{"formula": "non-crystalline Si₅₁N₄₉ (2.488 g/cm3)", "xc": "r²SCAN+rVV10", "remark": "a learned potential made the glass", "Young's modulus of elasticity [GPa]": 176.508, "mean number of nearest neighbours": 3.440, "mean bond distance [angstrom]": 1.852, "formation energy [eV atom⁻¹]": -0.791, "hydrostatic pressure P [GPa]": -4.987}
{"formula": "non-crystalline Si₈₁H₁₉ (2.291 g/cm3)", "xc": "r²SCAN+rVV10", "remark": "a learned potential made the glass", "Young's modulus of elasticity [GPa]": 99.472, "mean bond distance [angstrom]": 2.329, "formation energy [eV atom⁻¹]": 0.247, "hydrostatic pressure P [GPa]": 4.045}
{"formula": "amorphous C58Si42 at 2.315 g/cm³", "xc": "r²SCAN+rVV10", "remark": "a learned potential made the glass", "Young's modulus of elasticity [GPa]": 191.179, "mean bond distance [angstrom]": 1.859, "formation energy [eV atom⁻¹]": 0.435, "hydrostatic pressure P [GPa]": -6.272}
{"formula": "non-crystalline C₅₉H₃₂Si₉ (2.151 g/cm3)", "xc": "r²SCAN+rVV10", "remark": "a learned potential made the glass", "Young's modulus of elasticity [GPa]": 170.078, "mean number of nearest neighbours": 3.516, "mean bond distance [angstrom]": 1.618, "formation energy [eV atom⁻¹]": 0.247, "hydrostatic pressure P [GPa]": 6.302}
{"formula": "amorphous Si41H38N21 at 2.170 g/cm³", "xc": "r²SCAN+rVV10", "remark": "a learned potential made the glass", "Young's modulus of elasticity [GPa]": 89.662, "mean bond distance [angstrom]": 1.948, "formation energy [eV atom⁻¹]": -0.313, "hydrostatic pressure P [GPa]": 2.966}
{"formula": "non-crystalline B₅₃Si₃₂C₁₅ (2.195 g/cm3)", "xc": "r²SCAN+rVV10", "remark": "a learned potential made the glass", "Young's modulus of elasticity [GPa]": 166.336, "mean bond distance [angstrom]": 1.925, "formation energy [eV atom⁻¹]": 0.367, "hydrostatic pressure P [GPa]": -7.053}
{"formula": "non-crystalline C₄₀Si₃₆N₂₄ (2.122 g/cm3)", "xc": "r²SCAN+rVV10", "remark": "a learned potential made the glass", "Young's modulus of elasticity [GPa]": 135.701, "mean number of nearest neighbours": 3.220, "mean bond distance [angstrom]": 1.761, "formation energy [eV atom⁻¹]": 0.034, "hydrostatic pressure P [GPa]": -3.653}
{"formula": "non-crystalline C₇₄H₂₆ (2.630 g/cm3)", "xc": "r²SCAN+rVV10", "remark": "a learned potential made the glass", "Young's modulus of elasticity [GPa]": 456.641, "mean number of nearest neighbours": 3.612, "mean bond distance [angstrom]": 1.504, "formation energy [eV atom⁻¹]": 0.368, "hydrostatic pressure P [GPa]": 17.040}